Simulation summary

Formula  System  Theory  Remark  Result
amorphous In-Ga-O with In:Ga = 2:1  O atom (bonded to 2 In and 2 Ga; 2.86 Å from the defect) at an O vacancy (charge 0; the missing O was bonded to 2 In and 1 Ga; nearest metals Ga at 1.6 Å, In at 2.0 Å, In at 2.6 Å, In at 3.1 Å and In at 3.4 Å)  HSE06 on r2SCAN geometries  such values missed their lab check; a learned potential made the glass  ¹⁷O NMR quadrupolar coupling parameter C_Q -3.46 MHz
amorphous InGaZnO_x (In/Ga/Zn molar ratio 2/1/3)  O atom (bonded to 2 Ga and 1 Zn; to 1 In, 2 Ga and 1 Zn without the defect; 3.49 Å from the defect) at an O vacancy (charge +2; the missing O was bonded to 3 In and 1 Ga; nearest metals In at 2.2 Å, In at 2.3 Å, In at 2.5 Å, Ga at 2.6 Å and Ga at 3.1 Å)  HSE06 on r2SCAN geometries  such values missed their lab check; a learned potential made the glass  ¹⁷O NMR quadrupolar coupling parameter C_Q -4.07 MHz
amorphous Ga-Zn oxide (Ga:Zn = 2:1)  O atom (bonded to 3 Ga; to 2 Ga and 1 Zn without the defect; 1.71 Å from the defect) at interstitial H (charge -1; as a hydroxyl; nearest metals Ga at 2.4 Å, Ga at 2.4 Å, Ga at 2.6 Å, Ga at 2.9 Å and Ga at 3.0 Å)  LAK on r2SCAN geometries  such values missed their lab check; a learned potential made the glass; metals trap two of the electrons; includes a lasting rearrangement of the glass  ¹⁷O NMR quadrupolar coupling parameter C_Q 2.88 MHz
amorphous In-Ga oxide (In:Ga = 1:1)  O atom (bonded to 1 In and 2 Ga; 2.78 Å from the defect) at interstitial H (charge -1; as a hydroxyl; nearest metals Ga at 2.3 Å, Ga at 2.6 Å, In at 2.6 Å, Ga at 2.6 Å and In at 2.7 Å)  HSE06 on r2SCAN geometries  such values missed their lab check; a learned potential made the glass; metals trap two of the electrons, and in HSE06 such forms are almost never as stable as charge +1; includes a lasting rearrangement of the glass  ¹⁷O NMR quadrupolar coupling parameter C_Q 6.23 MHz
amorphous In-Ga-Zn oxide (In:Ga:Zn = 2:3:1)  O atom (bonded to 1 In, 1 Ga and 1 Zn; 3.75 Å from the defect) at an O vacancy holding two H (charge +2; as one H on metal and a hydroxyl; the missing O was bonded to 1 In and 2 Ga; nearest metals Ga at 1.9 Å, In at 2.1 Å, Ga at 2.5 Å, In at 3.1 Å and Ga at 3.5 Å)  HSE06 on r2SCAN geometries  such values missed their lab check; a learned potential made the glass; the sign means little, as η is near 1  ¹⁷O NMR quadrupolar coupling parameter C_Q 4.14 MHz
amorphous Ga-Zn-O with Ga:Zn = 1:5  O atom (neighbours Ga at 1.85 Å (which has 3 O), Zn at 2.00 Å (4 O), Zn at 2.02 Å (4 O), Zn at 2.30 Å (4 O); 2.56 Å from the defect) at an O vacancy holding one H (charge +1; as H on metal; the missing O was bonded to 1 Ga and 3 Zn; nearest metals Ga at 1.7 Å, Zn at 2.0 Å, Zn at 2.3 Å, Zn at 2.4 Å and Zn at 3.4 Å)  LAK on r2SCAN geometries  such values missed their lab check; a learned potential made the glass  ¹⁷O NMR quadrupolar coupling parameter C_Q -2.96 MHz; asymmetry parameter η of the electric field gradient tensor 0.59
amorphous In-Ga-Zn oxide (In:Ga:Zn = 1:1:2)  O atom (bonded to 1 Ga and 2 Zn; to 1 In, 1 Ga and 2 Zn without the defect; 2.80 Å from the defect) at an O vacancy (charge 0; the missing O was bonded to 1 In and 2 Zn; nearest metals Zn at 1.9 Å, Zn at 2.0 Å, Ga at 2.7 Å, In at 2.7 Å and Zn at 3.5 Å)  LAK on r2SCAN geometries  such values missed their lab check; a learned potential made the glass  ¹⁷O NMR quadrupolar coupling parameter C_Q 3.60 MHz
amorphous InGaZnO_x (In/Ga/Zn molar ratio 1/4/1)  O atom (neighbours Ga at 1.90 Å (which has 4 O), Ga at 1.93 Å (5 O), Ga at 2.01 Å (5 O), Zn at 2.05 Å (4 O); 2.34 Å from the defect) at an O vacancy (charge 0; the missing O was bonded to 1 In, 1 Ga and 2 Zn; nearest metals Zn at 1.7 Å, In at 1.7 Å, Zn at 1.8 Å, Ga at 2.4 Å and Ga at 3.6 Å)  LAK on r2SCAN geometries  such values missed their lab check; a learned potential made the glass  ¹⁷O NMR quadrupolar coupling parameter C_Q 0.85 MHz; asymmetry parameter η of the electric field gradient tensor 0.63
amorphous In-Zn oxide (In:Zn = 5:1)  O atom (bonded to 1 In and 3 Zn at 1.94 to 2.10 Å), defect-free, quenched sample 6  DFT (r2SCAN)  such values missed their lab check; a learned potential made the glass  ¹⁷O NMR quadrupolar coupling parameter C_Q 1.45 MHz; asymmetry parameter η of the electric field gradient tensor 0.77
amorphous In-Ga-Zn oxide (In:Ga:Zn = 5:1:6)  O atom (bonded to 2 In and 1 Zn at 1.98 to 2.06 Å), defect-free, quenched sample 5  HSE06 on r2SCAN geometries  such values missed their lab check; a learned potential made the glass  ¹⁷O NMR quadrupolar coupling parameter C_Q 4.55 MHz
amorphous In-Ga oxide (In:Ga = 1:5)  O atom (bonded to 1 In and 2 Ga; 3.09 Å from the defect) at an O vacancy (charge +2; the missing O was bonded to 1 In and 2 Ga; nearest metals Ga at 2.2 Å, Ga at 2.4 Å, Ga at 2.8 Å, Ga at 2.8 Å and In at 2.9 Å)  DFT (r2SCAN)  such values missed their lab check; a learned potential made the glass  ¹⁷O NMR quadrupolar coupling parameter C_Q -4.10 MHz; asymmetry parameter η of the electric field gradient tensor 0.82
amorphous InGaZnO_x (In/Ga/Zn molar ratio 1/3/2)  O atom (neighbours Ga at 1.91 Å (which has 4 O), Ga at 2.02 Å (5 O), Zn at 2.24 Å (4 O), In at 2.26 Å (6 O); 2.18 Å from the defect) at an O vacancy holding one H (charge +1; as H on metal; the missing O was bonded to 2 Ga and 2 Zn; nearest metals Zn at 1.7 Å, Ga at 1.9 Å, Ga at 2.3 Å, Zn at 2.4 Å and Ga at 3.4 Å)  LAK on r2SCAN geometries  such values missed their lab check; a learned potential made the glass  ¹⁷O NMR quadrupolar coupling parameter C_Q 4.72 MHz; asymmetry parameter η of the electric field gradient tensor 0.66
amorphous In-Ga-O with In:Ga = 1:2  O atom (bonded to 3 Ga; 3.91 Å from the defect) at interstitial H (charge -1; as a hydroxyl; nearest metals Ga at 2.3 Å, Ga at 2.5 Å, In at 2.5 Å, Ga at 2.9 Å and In at 3.0 Å)  LAK on r2SCAN geometries  such values missed their lab check; a learned potential made the glass; metals trap two of the electrons, and in HSE06 such forms are almost never as stable as charge +1; includes a lasting rearrangement of the glass  ¹⁷O NMR quadrupolar coupling parameter C_Q 5.52 MHz
amorphous In-Ga-O with In:Ga = 3:1  O atom (bonded to 3 In and 1 Ga; 2.70 Å from the defect) at interstitial H (charge -1; as a hydroxyl; nearest metals In at 2.4 Å, In at 2.6 Å, In at 2.8 Å, In at 2.8 Å and In at 3.5 Å)  LAK on r2SCAN geometries  such values missed their lab check; a learned potential made the glass; it may ionize in a larger cell; metals trap two of the electrons, and in HSE06 such forms are almost never as stable as charge +1; includes a lasting rearrangement of the glass  ¹⁷O NMR quadrupolar coupling parameter C_Q 2.78 MHz
amorphous In-Zn-O with In:Zn = 1:5  O atom (bonded to 2 In and 2 Zn at 1.90 to 2.18 Å), sample 5, generated by quenching, no defect introduced  DFT (r2SCAN)  such values missed their lab check; a learned potential made the glass  ¹⁷O NMR quadrupolar coupling parameter C_Q -2.56 MHz; asymmetry parameter η of the electric field gradient tensor 0.45
amorphous In-Zn-O with In:Zn = 1:2  O atom (bonded to 2 In and 2 Zn; to 2 In and 3 Zn without the defect; 2.65 Å from the defect) at an O vacancy (charge +2; the missing O was bonded to 1 In and 3 Zn; nearest metals Zn at 2.0 Å, Zn at 2.1 Å, Zn at 2.5 Å, In at 2.8 Å and In at 2.9 Å)  DFT (r2SCAN)  such values missed their lab check; a learned potential made the glass; includes a lasting rearrangement of the glass  ¹⁷O NMR quadrupolar coupling parameter C_Q 2.78 MHz; asymmetry parameter η of the electric field gradient tensor 0.44
amorphous In-Zn-O with In:Zn = 2:1  O atom (bonded to 3 In and 1 Zn; 3.62 Å from the defect) at interstitial H (charge -1; as a hydroxyl; nearest metals In at 2.2 Å, In at 2.5 Å, Zn at 2.5 Å, In at 2.9 Å and Zn at 3.2 Å)  HSE06 on r2SCAN geometries  such values missed their lab check; a learned potential made the glass; it may ionize in a larger cell; metals trap two of the electrons, and in HSE06 such forms are almost never as stable as charge +1  ¹⁷O NMR quadrupolar coupling parameter C_Q 2.63 MHz
a-Ga2O3  O atom (neighbours Ga at 1.83 Å (which has 4 O), Ga at 1.92 Å (4 O), Ga at 1.98 Å (5 O); 1.82 Å from the defect) at an O vacancy (charge +2; the missing O was bonded to 3 Ga; nearest metals Ga at 2.0 Å, Ga at 2.2 Å, Ga at 2.6 Å, Ga at 3.1 Å and Ga at 3.4 Å)  HSE06 on r2SCAN geometries  such values missed their lab check; a learned potential made the glass  ¹⁷O NMR quadrupolar coupling parameter C_Q 6.66 MHz; asymmetry parameter η of the electric field gradient tensor 0.14
amorphous Ga-Zn-O with Ga:Zn = 1:1  O atom (bonded to 3 Ga; 3.33 Å from the defect) at interstitial H (charge -1; as a hydroxyl; nearest metals Zn at 2.2 Å, Zn at 2.4 Å, Ga at 2.5 Å, Ga at 3.0 Å and Ga at 3.0 Å)  HSE06 on r2SCAN geometries  such values missed their lab check; a learned potential made the glass; metals trap two of the electrons; includes a lasting rearrangement of the glass  ¹⁷O NMR quadrupolar coupling parameter C_Q 5.70 MHz
amorphous Ga-Zn-O with Ga:Zn = 1:2  O atom (bonded to 1 Ga and 2 Zn; 3.07 Å from the defect) at interstitial H (charge -1; as H on metal; nearest metals Zn at 1.7 Å, Zn at 1.8 Å, Zn at 2.7 Å, Zn at 3.0 Å and Zn at 3.3 Å)  HSE06 on r2SCAN geometries  such values missed their lab check; a learned potential made the glass; usually not the lowest form at this charge; includes a lasting rearrangement of the glass  ¹⁷O NMR quadrupolar coupling parameter C_Q 4.96 MHz
amorphous InGaZnO_x (In/Ga/Zn molar ratio 3/2/1)  O atom (bonded to 2 In and 2 Ga; 2.36 Å from the defect) at interstitial H (charge +1; as a hydroxyl; nearest metals Ga at 2.4 Å, In at 2.6 Å, Ga at 2.7 Å, Ga at 2.7 Å and In at 3.2 Å)  LAK on r2SCAN geometries  such values missed their lab check; a learned potential made the glass  ¹⁷O NMR quadrupolar coupling parameter C_Q -1.93 MHz
amorphous Ga-Zn-O with Ga:Zn = 5:1  O atom (bonded to 2 Ga and 2 Zn at 1.89 to 2.11 Å), sample 8, generated by quenching, no defect introduced  HSE06 on r2SCAN geometries  such values missed their lab check; a learned potential made the glass  ¹⁷O NMR quadrupolar coupling parameter C_Q 3.59 MHz
InGaZnO4 in a low-density amorphous state at 5.24 g/cm³  O atom (bonded to 1 In and 2 Ga; 2.74 Å from the defect) at an O vacancy with one H 2.4 Å away (charge -1; as H on metal; the missing O was bonded to 1 Ga and 2 Zn; the metals nearest to the vacant site are Zn at 1.5 Å, Ga at 1.6 Å, Zn at 1.6 Å, Zn at 3.5 Å and Ga at 3.6 Å)  HSE06 on r2SCAN geometries  such values missed their lab check; a learned potential made the glass; metals trap two of the electrons, and in HSE06 such forms are almost never as stable as charge +1  ¹⁷O NMR quadrupolar coupling parameter C_Q 5.88 MHz
amorphous In-Ga-Zn oxide (In:Ga:Zn = 3:1:1)  O atom (bonded to 2 In and 1 Ga; 2.87 Å from the defect) at an O vacancy (charge +2; the missing O was bonded to 3 In and 1 Zn; nearest metals In at 2.2 Å, In at 2.4 Å, Zn at 2.7 Å, In at 2.7 Å and Zn at 2.9 Å)  LAK on r2SCAN geometries  such values missed their lab check; a learned potential made the glass  ¹⁷O NMR quadrupolar coupling parameter C_Q -3.88 MHz